Calculated properties

Crystal & Symmetry & Theory & Remark & ρ$_{a}$(673 K), phonon-limited [μΩ cm] & ρ$_{ph}$ along the b axis at 673 K [μΩ cm] & Electron-phonon resistivity at 673 K along [001] [μΩ cm] & Orientationally averaged phonon-limited resistivity at 673 K [μΩ cm] \\
\hline
LiRh$_{3}$ & #44 & PBEsol + Boltzmann transport & the same calculation in r2SCAN missed its lab check & 18.0 & 44.8 & 28.5 & 26.6 \\